Computed values

| Crystal | Space group | System | Method | DOS within ~0.4 eV of EF [states/eV per atom] |
|---|---|---|---|---|
| BaSr2AlO | Pmmm | neutral O vacancy, 30-atom cell | TASK | 0.694 |
| ScNi4As2 | P42/mnm | neutral Ni vacancy, 28-atom cell | DFT-HSE06 | 0.493 |